DFT results

With DFT (r2SCAN), we obtain for Ti6GaGe [P-6m2] a rigidity modulus of 33 GPa and a Young's modulus of 90 GPa.
Calculations on Ba2SnTe3 [C2/c] (non-spin-polarized) with HSEsol yield a mean atomic volume of 39.2 Å³/atom.